Co-on-Ru substitutional defect at a CsCl-type RuAl Σ5 (310)[001] symmetric tilt CSL boundary, segregant areal density 3.55 nm^-2 | r²SCAN | shortest cobalt-aluminum distance: 2.34 Å | shortest cobalt-ruthenium distance: 2.49 Å | d_min(Co-Co): 2.98 Å | net atomic charge of the Co solute from Bader analysis: -0.28 e | normal expansion relative to the clean grain boundary: -0.09 Å | magnetic moment of the Co impurity: 1.85 μB